Simulation summary

InGaZnO4 [P2/m], W on In's site next to a vacancy of Zn, Ga and Zn ordered in rows, charge +2, spin 1/2, on the In site with 6 O at a mean 2.19 Å, about C1 symmetry, nucleus: O with 1 Ga at 1.87 Å and 1 Zn at 2.00 Å, with the most spin / r2SCAN on HSE06 geometries (remark: not fully relaxed) / quadrupole coupling eQVzz/h of ¹⁷O -12.7 MHz / net spin on the atom (in its Voronoi cell) 0.792 electrons
monoclinic HfO2 [P21/c], interstitial Ni, charge +3, spin 1/2, about C1 symmetry, nucleus: O with 4 Hf at 2.15 to 2.27 Å, 2.62 Å from the atom with the most spin / r2SCAN on HSE06 geometries / quadrupole coupling eQVzz/h of ¹⁷O -2.16 MHz / net spin on the atom (in its Voronoi cell) 0.068 electrons